First-principles data

[optB88-vdW] GeS [F-43m, cubic]: structural energy difference relative to the Pnma form = 348.6 meV atom⁻¹
[rev-vdW-DF2] rock-salt SnSe (remark: doubtful): structural energy difference relative to the Pnma form = -4.64 meV atom⁻¹
[MACE-MPA-0 (machine-learned potential)] tetragonal perovskite SrZrO3: structural energy difference relative to the Pnma form = 12.35 meV atom⁻¹
[DFT (PBEsol)] NiSi [P63/mmc, hexagonal] (remark: doubtful: it includes the strain energy of another functional's geometry): structural energy difference relative to the Pnma form = 103.1 meV atom⁻¹